First-principles data

Calculations on the reaction [C4H10O3Si]H* + MoCl5 → [C4H10O3Si]MoCl4* + HCl at a full inhibitor layer of butyltrihydroxysilane (bound by Si(nBu)(OH)3 → SiC4H11O3* + ½ H2; 5.4 per nm²), less one molecule per cell, on clean tungsten (110) surface (1.48 nm² cell) with r2SCAN+rVV10 (remark: not checked against measurements; an unconfirmed saddle; the adsorbed precursor is ionized, so this holds only at about one per cell; the reference layer relaxed to a lower form) yield an E_a from the adsorbed state of 1.07 eV.
With LAK on r2SCAN geometries, we obtain for an O atom (bonded to 1 In and 2 Ga; 3.91 Å from the defect) at interstitial H (charge +1; as a hydroxyl; nearest metals Ga at 2.5 Å, In at 2.8 Å, In at 2.9 Å, In at 3.0 Å and In at 3.0 Å) in low-density a-InGaZnO4 (ρ = 4.75 g/cm³) (remark: such values missed their lab check; a learned potential made the glass; includes a lasting rearrangement of the glass) a ¹⁷O quadrupole coupling constant (C_Q) of 4.77 MHz.
Calculations on CH2CH(ads) → C2H2(ads) + H(ads) on Al-terminated RuAl(100) with rev-vdW-DF2 (remark: this method missed its lab check) yield a forward activation barrier from the adsorbed reactant of 1.08 eV.
With harmonic free energies on optB88-vdW//rev-vdW-DF2, we obtain for an adlayer of atomic H on Ni/Si-terminated NiSi(010) (axes b < a < c) (1.16 nm² cell) (remark: not checked against measurements; rough, and ignores reactions) a θ_eq at 200 °C and 10 Pa H2 of 0.0 per nm², a θ_eq at 300 °C and 10 Pa H2 of 0.0 per nm² and a θ_eq at 400 °C and 10 Pa H2 of 0.0 per nm².